Crystal  Symmetry  System  Theory  Remark  Result
a-HfO2-coated a-In2O3  -  Hf atom (bonded to 5 O at 2.03 to 2.37 Å and 1 N at 2.12 Å; bonded to the added N; 0.5 Å into the amorphous HfO2 from the interface) at an O vacancy with added N (charge -1; at the interface) in a stack  r2SCAN ΔSCF on HSE06 geometries  atoms' shifts narrowly missed their lab check; one small model of the interface; the frozen core made Hf's shifts 21% too large in test molecules  Hf 4f core-level shift with respect to the mean binding energy in the interior of a-HfO2 without the defect -0.74 eV
a-HfO2-coated a-SiO2  -  Hf atom (bonded to 6 O at 1.98 to 2.13 Å; 3.5 Å from the defect's centre; 3.4 Å into the amorphous HfO2 from the interface) at interstitial H (charge +1; 5.8 Å into the amorphous HfO2 from the interface) in a stack  PBEsol ΔSCF on HSE06 geometries  atoms' shifts narrowly missed their lab check; one small model of the interface; the frozen core made Hf's shifts 21% too large in test molecules  Hf 4f core-level shift relative to the same atom in the defect-free structure 0.12 eV; initial-state Hf 4f binding energy shift relative to the same atom in the defect-free structure 0.13 eV; final-state contribution to the Hf 4f core-level shift relative to the same atom without the defect -0.01 eV
orthorhombic Hf0.5Zr0.5O2(100) slab supported on non-crystalline SiO2  -  Hf atom (bonded to 1 N at 2.00 Å and 5 O at 2.00 to 2.31 Å; bonded to the added N; 0.6 Å into the orthorhombic Hf0.5Zr0.5O2 from the interface) at an O vacancy with added N (charge -1; 0.8 Å into the orthorhombic Hf0.5Zr0.5O2 from the interface) in a stack  HSE06 ΔSCF  atoms' shifts narrowly missed their lab check; one small model of the interface; the alloy is an ordered stand-in; the frozen core made Hf's shifts 21% too large in test molecules  Hf 4f core-level shift relative to the same atom in the defect-free structure -1.00 eV
monoclinic HfO2  P21/c  La on Hf's site next to interstitial F, charge -2, atom: Hf with 7 O at 2.00 to 2.32 Å and 1 F at 2.24 Å, 2.2 Å from the defect  HSE06 ΔSCF on r2SCAN geometries  such values missed their lab check, which had only other elements; the frozen core may make Hf's shifts 10 to 20% too large  Hf 4f core-level shift relative to the perfect crystal -0.40 eV
HfO2/SiO2/(001) Si heterostructure  -  Hf atom (bonded to 6 O at 1.98 to 2.44 Å; 2.5 Å from the defect's centre; 1.3 Å into the amorphous HfO2 from the SiO2/HfO2 interface nearest the channel's upper face) at an O vacancy (charge 0; 0.1 Å into the amorphous HfO2 from the SiO2/HfO2 interface nearest the channel's upper face) in a stack  HSE06 ΔSCF  atoms' shifts narrowly missed their lab check; one small model of the interface; includes a wider rearrangement of the stack; atoms move off their sites; without the defect, a final state kept from drawing electrons into an empty level; a final state kept from drawing electrons into an empty level; the frozen core made Hf's shifts 21% too large in test molecules  Hf 4f core-level shift relative to the same atom in the defect-free structure 0.34 eV
1L WSe2 covered by amorphous HfO2  -  Hf atom (bonded to 1 H at 1.87 Å and 6 O at 2.03 to 2.51 Å; bonded to the added H; 2.7 Å into the amorphous HfO2 from the interface) at interstitial H (charge -1; 1.2 Å into the amorphous HfO2 from the interface) in a stack  PBEsol ΔSCF on HSE06+D3(BJ) geometries  atoms' shifts narrowly missed their lab check; one small model of the interface; the frozen core made Hf's shifts 21% too large in test molecules  Hf 4f core-level shift relative to the same atom in the defect-free structure -0.93 eV; initial-state Hf 4f binding energy shift relative to the same atom in the defect-free structure -0.82 eV; final-state contribution to the Hf 4f core-level shift relative to the same atom without the defect -0.11 eV
β-Ga2O3  C2/m, monoclinic  hafnium-zinc pair (HfGa–ZnGa), charge 0, on the Ga site with 6 O at 1.94 to 2.07 Å, atom: Hf with 6 O at 1.97 to 2.19 Å, part of the defect  HSE06 ΔSCF on r2SCAN geometries  such values missed their lab check, which had only other elements; the frozen core may make Hf's shifts 10 to 20% too large  Hf 4f binding energy minus that of hafnium substituting for gallium in charge state +1 -0.57 eV
monoclinic HfO2(010) sandwiched between Mo(110) electrodes with 5.6 additional O atoms/nm²  -  Hf atom (bonded to 7 O at 1.97 to 2.34 Å; bonded to the added O; 2.8 Å into the monoclinic HfO2(010) from the electrode's outer plane) at interstitial O (3.8 Å into the monoclinic HfO2(010) from the electrode's outer plane) in a stack  PBEsol ΔSCF on r2SCAN geometries  atoms' shifts narrowly missed their lab check; one small model of the interface; includes a wider rearrangement of the stack; atoms move off their sites; a final state screened by an electron from the metal, up to 1 eV under the poorly screened one; the shift's zero is unsure by a few tenths of an eV; the frozen core made Hf's shifts 21% too large in test molecules  hafnium 4f core-electron binding energy relative to its average between 3 and 5.5 Å from the metal in defect-free monoclinic HfO2(010) -0.36 eV; initial-state term of ΔE_B(Hf 4f) relative to the mean E_B at 3–5.5 Å from the metal in defect-free monoclinic HfO2(010) -0.10 eV; screening part of the Hf 4f XPS chemical shift, measured from the mean line position 3–5.5 Å away from the metal in (010)-oriented monoclinic HfO2 with the defect absent -0.26 eV
monoclinic HfO2(001) sandwiched between TiN(111) electrodes  -  Hf atom (bonded to 6 O at 2.05 to 2.23 Å and 1 N at 2.17 Å; bonded to the added N; 2.7 Å into the monoclinic HfO2(001) from the electrode's outer plane) at interstitial N (1.4 Å outside the electrode's outer plane) in a stack  LAK ΔSCF on r2SCAN geometries  atoms' shifts narrowly missed their lab check; one small model of the interface; without the defect, a final state screened by an electron from the metal, up to 1 eV under the poorly screened one; a final state screened by an electron from the metal, up to 1 eV under the poorly screened one; the frozen core made Hf's shifts 21% too large in test molecules  Hf 4f core-level shift relative to the same atom in the defect-free structure 0.38 eV
low quartz (SiO2)  -  hafnium-lithium pair (Hf_Si–Li_i), charge +1, atom: Hf with 4 O at 1.90 to 1.97 Å, part of the defect  r2SCAN ΔSCF  such values missed their lab check, which had only other elements; the frozen core may make Hf's shifts 10 to 20% too large  Hf 4f binding energy minus that of hafnium substituting for silicon in charge state 0 1.29 eV; initial-state Hf 4f binding-energy shift with respect to the Hf_Si defect with charge 0 1.32 eV; final-state contribution to the Hf 4f core-level shift relative to Hf on the Si site in charge state 0 -0.03 eV
amorphous HfO2 on amorphous Al2O3  -  Hf atom (bonded to 8 O at 2.06 to 2.54 Å; 2.7 Å from the defect's centre; 3.0 Å into the amorphous HfO2 from the interface) at interstitial H (charge +1; 1.9 Å into the amorphous HfO2 from the interface) in a stack  PBEsol ΔSCF on HSE06 geometries  atoms' shifts narrowly missed their lab check; one small model of the interface; includes a wider rearrangement of the stack; the frozen core made Hf's shifts 21% too large in test molecules  Hf 4f core-level shift with respect to the mean binding energy in the interior of a-HfO2 without the defect 0.38 eV; initial-state component of the Hf 4f binding-energy shift, referenced to the average peak position inside the pristine a-HfO2 0.42 eV; final-state contribution to the Hf 4f core-level shift relative to the mean line inside defect-free amorphous HfO2 -0.04 eV
orthorhombic Hf0.5Zr0.5O2(100) slab supported on non-crystalline Al2O3  -  Hf atom (bonded to 6 O at 2.01 to 2.22 Å; 2.2 Å from the defect's centre; 1.1 Å into the orthorhombic Hf0.5Zr0.5O2 from the interface) at an O vacancy (charge +2; at the interface) in a stack  r2SCAN ΔSCF on HSE06 geometries  atoms' shifts narrowly missed their lab check; one small model of the interface; the alloy is an ordered stand-in; the frozen core made Hf's shifts 21% too large in test molecules  chemical shift of the Hf 4f line relative to its mean in defect-free orthorhombic Hf0.5Zr0.5O2 1.04 eV
alpha-Al2O3  R-3c  Ca on Al's site next to Hf on Al's site, charge -2, atom: Hf with 6 O at 2.03 to 2.20 Å and 1 Al at 2.57 Å, part of the defect  HSE06 ΔSCF on r2SCAN geometries  such values missed their lab check, which had only other elements; the frozen core may make Hf's shifts 10 to 20% too large  Hf 4f binding energy minus that of hafnium substituting for aluminum in charge state +1 -3.87 eV
a-HfO2-coated a-In3GaZn2O8  -  Hf atom (bonded to 5 O at 2.00 to 2.19 Å and 1 N at 2.17 Å; bonded to the added N; 1.5 Å into the amorphous HfO2 from the interface) at N on O's site with added H (charge 0; 0.9 Å into the amorphous In3GaZn2O8 from the interface) in a stack  r2SCAN ΔSCF on HSE06 geometries  atoms' shifts narrowly missed their lab check; one small model of the interface; the frozen core made Hf's shifts 21% too large in test molecules  Hf 4f core-level shift relative to the same atom in the defect-free structure -0.05 eV
monoclinic HfO2(010) between Pt(111) electrodes  -  Hf atom (bonded to 5 O at 1.99 to 2.25 Å, 1 F at 2.11 Å and 1 Pt at 3.20 Å; bonded to the added F; 3.0 Å into the monoclinic HfO2(010) from the electrode's outer plane) at F on O's site (2.4 Å into the monoclinic HfO2(010) from the electrode's outer plane) in a stack  r2SCAN ΔSCF  atoms' shifts narrowly missed their lab check; one small model of the interface; the shift's zero is unsure by a few tenths of an eV; the frozen core made Hf's shifts 21% too large in test molecules  hafnium 4f core-electron binding energy relative to its average between 3 and 5.5 Å from the metal in defect-free monoclinic HfO2(010) 0.07 eV
a-HfO2-coated a-InGaZnO4  -  Hf atom (bonded to 6 O at 2.00 to 2.20 Å; 2.5 Å from the defect's centre; 4.9 Å into the amorphous HfO2 from the interface) at an O vacancy (charge +2; 3.3 Å into the amorphous HfO2 from the interface) in a stack  PBEsol ΔSCF on HSE06 geometries  atoms' shifts narrowly missed their lab check; one small model of the interface; the frozen core made Hf's shifts 21% too large in test molecules  Hf 4f core-level shift with respect to the mean binding energy in the interior of a-HfO2 without the defect 0.30 eV; initial-state component of the Hf 4f binding-energy shift, referenced to the average peak position inside the pristine a-HfO2 0.28 eV; final-state contribution to the Hf 4f core-level shift relative to the mean line inside defect-free amorphous HfO2 0.02 eV